{"formula": "α-Al2O3", "sg": "R-3c", "case": "Zn on Al's site next to Zn on Al's site, charge +1, spin 3/2, about C1 symmetry, nucleus: Al with 6 O at 1.83 to 1.98 Å, 1.95 Å from the atom with the most spin", "xc": "DD-PBE0 on HSE06 geometries", "remark": "the ground state is unsure", "²⁷Al nuclear quadrupole coupling constant (NQCC) [MHz]": 3.25, "net unpaired spin inside the atomic Voronoi polyhedron [electrons]": -0.013}
{"formula": "AlN", "case": "hydrogen-germanium pair (H_i–Ge_Al), charge -1, spin 1/2, about Cs symmetry, nucleus: Al with 4 N at 1.85 to 1.90 Å, 3.18 Å from the atom with the most spin", "xc": "r²SCAN on HSE06 geometries", "remark": "this charge is never the stable one", "²⁷Al nuclear quadrupole coupling constant (NQCC) [MHz]": -3.81, "net unpaired spin inside the atomic Voronoi polyhedron [electrons]": -0.001}